Calculated properties

When Pb2SnS2Se (space group P-3m1, no. 164) is calculated with SevenNet-l3i5 (machine-learned potential), the volume per atom is 27.3 Å3/atom.

When MgGa2(0001) (space group P63/mmc, no. 194) (film 10.2 angstroms in thickness) is calculated with optB88-vdW, the density of states N(E) averaged over approximately E_F ± 0.2 eV is 0.359 states/eV per atom.